hydrolytic cleavage of the germanium–oxygen bond of the GeO2 model compound GeCl2(OH)-OGeH3 by H3O⁺ in aqueous acid (3 further explicit waters, etchant at 1 mol/L, associative path) was studied in B3LYP-D4/C-PCM (remark: this method missed its lab check), where its ΔG at 25 °C from the lower to the upper of the two points defining the ωB97M-V barrier equals 59.1 kJ/mol.

Within PBEsol on r2SCAN+rVV10 geometries, substitutional Ge_Zr defect at the (010) 180° domain wall of Pca2_1 ZrO2 (with the tetragonal pattern kept and the polar layers in register, charge 0, defect at (0, 0, 0) of the non-polar parent's cell, one defect per 54 Å² of wall, wall moving with oxygen staying in its cation tetrahedron) (remark: not checked against measurements; the wall slides freely from some places) is found to have an Ea for the wall step through the defect, easier direction of 0.023 eV, an Eb (wall step through the defect, harder direction) of 0.234 eV, a largest overall uphill energy for the domain wall to get past the defect, easier of the two directions of 0.705 eV and a ΔE_barrier for the DW to pass the defect, overall, harder direction of 0.705 eV.

Within PBEsol on r2SCAN+rVV10 geometries, a free-standing (011) slab of polar orthorhombic (Pca21) ZrO2 with 8 cation layers (polar axis c, with 1 × (OH⁻ added on the positive face and H⁺ added on the negative face) per 38 Å² cell) (remark: not checked against measurements) is found to have a surface energy (mean of both faces, relative to the crystal and free H2O at 0 K) of 1.0 J m⁻², a total energy referenced to the bulk monoclinic (P21/c) crystal and isolated H2O molecules at T = 0 K of 361.9 meV per cation and a total energy of the corresponding bulk phase relative to the bulk m-phase (P21/c) of 52.3 meV per cation.

Within rev-vdW-DF2, the elementary step acac* + CH3OH* -> Hacac* + CH3O* on the Mo(321) surface (Hacac: acetylacetone (enol), acac: acetylacetonate) (remark: not checked against measurements) is found to have a reaction energy at infinite separation of the adsorbed species of -0.46 eV.

Within ωB97M-V/SMD//B3LYP-D4, the aqueous cleavage of the Si-O bond of Si(OSi(OH)3)2F-OSi(OH)3 (a cluster model of SiO2) by HF2⁻ (3 further explicit waters, etchant at 1 mol/L, associative path) (remark: this method missed its lab check) is found to have a product-complex free energy at 25 °C, referenced to the free reactants of 4.5 kJ/mol.

the polar Pca2₁ phase of ZrO2 with 3.12 cat.% Zn and compensating vacancies on 1.56% of O sites (stress-free, one quasi-random Zr31ZnO63 cell) was studied in HSE06 (remark: not checked against measurements), where its computed band gap (counting any defect levels) equals 5.1 eV.

w-AlN:Sc with Sc at 33.3% of cation sites ((0001) film at -1% biaxial strain, one quasi-random Al32Sc16N48 cell) was studied in r2SCAN (remark: the same calculation in HSE06 missed its lab check), where its computed band gap (counting any defect levels) equals 3.9 eV.

A defect pair of a Si monovacancy and As incorporated on the Si sublattice in 4H-carborundum (4H polytype, charge -2, spin 1/2, on the quasi-cubic site of Si and the quasi-cubic site of Si, about C1 symmetry, nucleus: Si with 4 C at 1.83 to 1.90 Å, 1.83 Å from the atom with the most spin) was studied in PBEsol on HSE06 geometries (remark: the isotropic part lacks core polarization), where its isotropic ²⁹Si hyperfine parameter A_iso equals 22.6 MHz and its axial spin-dipolar term b of the ²⁹Si A-tensor (A∥ = a_iso + 2b) equals 0.35 MHz.

A surface Ga atom (bonded to 5 O; 4.4 Å below the adsorbate-free surface's top heavy atom) beside reacted SiMe3Cl (split into C3H9Si (on O) and Cl (on In)) on a-InGaZnO4 (6.9 OH/nm²) (coverage 0.86 per nm²) was studied in PBEsol ΔSCF on r2SCAN+rVV10 geometries (remark: its lab check passed, but had no case like this; one small patch, and a learned potential made the glass; the surface is metastable, as it has a lower form; other products may be lower), where its Ga 2p3/2 CLS relative to the substrate component equals 0.31 eV.

An O atom (bonded to 2 Ga and 1 Zn; 2.06 Å from the defect) at an O vacancy holding two H (charge +2; as one H on metal and a hydroxyl; the missing O was bonded to 3 Ga; nearest metals Ga at 1.8 Å, Ga at 1.9 Å, Ga at 2.2 Å, Ga at 3.4 Å and Ga at 3.7 Å) in a-Ga-Zn-O (cation ratio Ga:Zn = 5:1) was studied in LAK on r2SCAN geometries (remark: such values missed their lab check; a learned potential made the glass), where its ¹⁷O NMR quadrupolar coupling parameter C_Q equals -3.49 MHz.

the 70.5° [110] (0 0 1)/(-2 2 1) asymmetric tilt grain boundary in CsCl-type NiAl was studied in r2SCAN, where its distance from the center of the largest interstitial hole to the nearest nucleus equals 2.06 Å.

cyclo[CCHCHCHCH] adsorbed on Mo/Si-terminated tetragonal MoSi2(110) was studied in RPBE//rev-vdW-DF2 (remark: the same calculation in rev-vdW-DF2 missed its lab check), where its formation energy relative to CH4(g) and H2(g) equals 6.75 eV.

A P atom (in Cl2P; bonded to 2 Cl, and to O of the surface) of reacted PCl3 (split into Cl2P (on O) and HCl (with H from the slab, with no bond to the surface)) on a-Al2O3 (7.2 OH/nm²) (coverage 0.90 per nm²) was studied in PBEsol ΔSCF on r2SCAN+rVV10 geometries (remark: its lab check passed, but had no case like this; one small patch, and a learned potential made the glass; the surface is metastable, as it has a lower form; other products may be lower), where its P 2p3/2 XPS binding energy referred to the vacuum level of the surface before adsorption and calibrated to a single measured peak equals 137.81 eV.

Within r2SCAN+rVV10, one CO2 molecule in hydrogenated amorphous SiCN with 21 atomic percent hydrogen (simulated as Si46N32C26H28) (remark: not checked against measurements; the glass is a bond-switching model; for the intact gas, which may also react with the glass; may be too low, as a cell with no path isn't counted; in some cells the gas reacts beyond the saddle) is found to have a median activation energy of permeability for 2 model cells (peak of the lowest-barrier path across the glass, gas-phase reference) of 1.25 eV, a permeation barrier including zero-point energy, from the gas phase to the top of the easiest path through the glass (median over 2 cells) of 1.29 eV, an overall diffusion barrier along the optimal minimum-energy path (MEP) through the glass, referenced to the lowest-energy site (2-cell median) of 1.26 eV and a ZPE-corrected Ea for diffusion (energy maximum on the lowest-barrier route through the amorphous solid, relative to the deepest site, median of 2 cells) of 1.26 eV.

an isolated pair of neutral K and Rh atoms (lowest electronic state found, spin-unrestricted) was studied in scalar-relativistic r2SCAN, where its expectation value of S² at a separation of 2 Å equals 0.06 and its expectation value of S² at a separation of 2.2 Å equals 2.01.

Within optB88-vdW//r2SCAN+rVV10, the reaction InMe3 → C3H8In* + H* (by C-H scission, on the surface's metal atoms; InMe3 = trimethylindium) on pristine (100) surface of TiN (1.16 nm² cell) (remark: not checked against measurements) is found to have a reaction energy with the products still adsorbed, referenced to the separated reactants of -0.25 eV.